DFT results

Crystal; Functional; Remark; Result
Pb_S in free-standing monolayer 2H-MoS2; rev-vdW-DF2; not checked against measurements; formation energy when neutral (from fcc Pb and α-S) 2.72 eV
substitutional tungsten on the sulfur sublattice of an unsupported 2H-WS2 monolayer at 2% tensile biaxial strain; r²SCAN+rVV10; not checked against measurements; "formation energy of the uncharged defect relative to body-centred cubic tungsten and alpha-sulfur 7.00 eV; E_f (q = 0, W-rich) 5.75 eV; E_f (q = 0, S-rich) 9.51 eV"
Zr on W's site beside an adatom of H in free-standing monolayer 2H-WSe2; r²SCAN+rVV10; "the same atoms are lower as another defect; a lower bound, as the guest's own compounds aren't counted; not checked against measurements"; "neutral formation energy E_form (W-rich, hcp Zr reference for Zr, gas-phase H2 reference for H) -0.72 eV; neutral formation energy E_form (Se-rich, hcp Zr reference for Zr, gas-phase H2 reference for H) -2.34 eV"